Computed values

DFT-r2SCAN predicts that BaPdPtIn2 [P4/nmm] has a magnitude of e²qQ/h at the Pd site of 136 MHz and a frequency of the uppermost Pd NQR line of 40.7 MHz.
DFT-r2SCAN predicts that SrMnFeP2 [I-4m2] has a magnitude of e²qQ/h at the Mn site of 28.4 MHz, a frequency of the uppermost Mn NQR line of 8.51 MHz, a principal component of the electric field gradient at the iron site of 1.50 ×10²¹ V/m², a quadrupole asymmetry parameter for iron of 0.00, a principal component of the electric field gradient at the phosphorus site of 0.85 ×10²¹ V/m² and a quadrupole asymmetry parameter for phosphorus of 0.21.
DFT-r2SCAN gives LaNiSn [C2/m] a magnitude of e²qQ/h at the Ni site of 27.6 MHz, a frequency of the uppermost Ni NQR line of 14.3 MHz, a principal component of the electric field gradient at the tin site of 13.3 ×10²¹ V/m² and a quadrupole asymmetry parameter for tin of 0.43.
DFT-r2SCAN predicts that VFe6Co [P4/mmm] has a magnitude of e²qQ/h at the Co site of 4.31 MHz and a frequency of the uppermost Co NQR line of 0.924 MHz.
DFT-r2SCAN predicts that V2GaAl2 [C2/c] has a magnitude of e²qQ/h at the Ga site of 39.9 MHz, a frequency of the uppermost Ga NQR line of 20.2 MHz, a principal component of the electric field gradient at the aluminum site of -2.11 ×10²¹ V/m², a quadrupole asymmetry parameter for aluminum of 0.66, a magnitude of e²qQ/h at the Al site of 7.47 MHz and a frequency of the uppermost Al NQR line of 2.09 MHz.
DFT-r2SCAN gives Sr2Ru2Rh3B4 [Fmmm] a magnitude of e²qQ/h at the Ru site of 152 MHz, a frequency of the uppermost Ru NQR line of 44.4 MHz, a principal component of the electric field gradient at the boron site of 0.99 ×10²¹ V/m², a quadrupole asymmetry parameter for boron of 0.01, a magnitude of e²qQ/h at the B site of 0.974 MHz and a frequency of the uppermost B NQR line of 0.487 MHz.
DFT-r2SCAN predicts that Nb2V3Rh [P63/mmc] has a magnitude of e²qQ/h at the V site of 3.52 MHz, a frequency of the uppermost V NQR line of 0.741 MHz, a principal component of the electric field gradient at the rhodium site of -1.92 ×10²¹ V/m² and a quadrupole asymmetry parameter for rhodium of 0.00.
DFT-r2SCAN gives RbTaTeO6 [Imma] a magnitude of e²qQ/h at the Ta site of 1567 MHz, a frequency of the uppermost Ta NQR line of 328 MHz, a principal component of the electric field gradient at the tellurium site of 10.6 ×10²¹ V/m² and a quadrupole asymmetry parameter for tellurium of 0.43.
r²SCAN+rVV10 predicts that CaIn2Bi [I-4m2] has a magnitude of e²qQ/h at the Bi site of 111 MHz and a frequency of the uppermost Bi NQR line of 18.6 MHz.
r²SCAN+rVV10 predicts that CsNa2Au3Sb2 [R-3m] has a magnitude of e²qQ/h at the Na site of 1.76 MHz, a frequency of the uppermost Na NQR line of 0.881 MHz, a principal component of the electric field gradient at the antimony site of 5.39 ×10²¹ V/m², a quadrupole asymmetry parameter for antimony of 0.00, a magnitude of e²qQ/h at the Sb site of 70.8 MHz and a frequency of the uppermost Sb NQR line of 21.2 MHz.
r²SCAN+U gives NaLi2TiCl6 [P1] a magnitude of e²qQ/h at the Ti site of 52.7 MHz and a frequency of the uppermost Ti NQR line of 11.3 MHz.
r²SCAN+U gives GeVO4 [I-4] a magnitude of e²qQ/h at the V site of 9.78 MHz, a frequency of the uppermost V NQR line of 2.10 MHz, a principal component of the electric field gradient at the oxygen site of 8.71 ×10²¹ V/m², a quadrupole asymmetry parameter for oxygen of 0.12, a magnitude of e²qQ/h at the O site of 5.39 MHz and a frequency of the uppermost O NQR line of 1.61 MHz.
DFT-r2SCAN gives Sc2VFe5B2 [P4/mbm] a magnitude of e²qQ/h at the V site of 2.96 MHz, a frequency of the uppermost V NQR line of 0.634 MHz, a principal component of the electric field gradient at the boron site of 0.13 ×10²¹ V/m², a quadrupole asymmetry parameter for boron of 0.85, a magnitude of e²qQ/h at the B site of 0.125 MHz and a frequency of the uppermost B NQR line of 0.070 MHz.
DFT-r2SCAN gives Zn2InSbO6 [C2/c] a magnitude of e²qQ/h at the In site of 342 MHz, a frequency of the uppermost In NQR line of 57.0 MHz, a principal component of the electric field gradient at the antimony site of -9.65 ×10²¹ V/m², a quadrupole asymmetry parameter for antimony of 0.03, a magnitude of e²qQ/h at the Sb site of 127 MHz and a frequency of the uppermost Sb NQR line of 38.0 MHz.
r²SCAN+rVV10 gives C4H5GdN2O7S [P2_1/c] a magnitude of e²qQ/h at the S site of 3.45 MHz and a frequency of the uppermost S NQR line of 1.95 MHz.
r²SCAN+rVV10 gives BaCeCuTeSe2 [Cmcm] a magnitude of e²qQ/h at the Cu site of 6.65 MHz, a frequency of the uppermost Cu NQR line of 3.65 MHz, a principal component of the electric field gradient at the tellurium site of -13.4 ×10²¹ V/m², a quadrupole asymmetry parameter for tellurium of 0.61, a principal component of the electric field gradient at the selenium site of 11.1 ×10²¹ V/m² and a quadrupole asymmetry parameter for selenium of 0.07.
r²SCAN+U+rVV10 predicts that MoICl3 [Cc] has a magnitude of e²qQ/h at the I site of 278 MHz and a frequency of the uppermost I NQR line of 74.6 MHz.
DFT-r2SCAN gives La2CrO2Se2 [P-1] a magnitude of e²qQ/h at the Cr site of 7.80 MHz, a frequency of the uppermost Cr NQR line of 3.95 MHz, a principal component of the electric field gradient at the oxygen site of 2.46 ×10²¹ V/m², a quadrupole asymmetry parameter for oxygen of 0.38, a magnitude of e²qQ/h at the O site of 1.52 MHz and a frequency of the uppermost O NQR line of 0.445 MHz.
r²SCAN+rVV10 predicts that KLiInBr3 [P2_1/m] has a magnitude of e²qQ/h at the Li site of 0.046 MHz, a frequency of the uppermost Li NQR line of 0.025 MHz, a principal component of the electric field gradient at the indium site of -6.72 ×10²¹ V/m², a quadrupole asymmetry parameter for indium of 0.24, a magnitude of e²qQ/h at the In site of 125 MHz and a frequency of the uppermost In NQR line of 20.8 MHz.
DFT-r2SCAN gives BaZnAl3 [I4mm] a magnitude of e²qQ/h at the Zn site of 3.01 MHz and a frequency of the uppermost Zn NQR line of 0.902 MHz.
r²SCAN+rVV10 gives ordered K0.5Li0.5HgCl3 [R-3] a magnitude of e²qQ/h at the Li site of 0.010 MHz, a frequency of the uppermost Li NQR line of 0.005 MHz, a principal component of the electric field gradient at the chlorine site of -6.81 ×10²¹ V/m², a quadrupole asymmetry parameter for chlorine of 0.66, a magnitude of e²qQ/h at the Cl site of 13.5 MHz and a frequency of the uppermost Cl NQR line of 7.21 MHz.
r²SCAN+rVV10 predicts that PaNI [R-3m] has a magnitude of e²qQ/h at the I site of 142 MHz and a frequency of the uppermost I NQR line of 42.6 MHz.
DFT-r2SCAN gives MgCoAs [Pnma] a magnitude of e²qQ/h at the Co site of 43.3 MHz, a frequency of the uppermost Co NQR line of 8.67 MHz, a principal component of the electric field gradient at the arsenic site of 4.23 ×10²¹ V/m², a quadrupole asymmetry parameter for arsenic of 0.58, a magnitude of e²qQ/h at the As site of 31.8 MHz and a frequency of the uppermost As NQR line of 16.8 MHz.
r²SCAN+U predicts that Cs2KPuO5 [Immm] has a magnitude of e²qQ/h at the K site of 4.25 MHz and a frequency of the uppermost K NQR line of 2.13 MHz.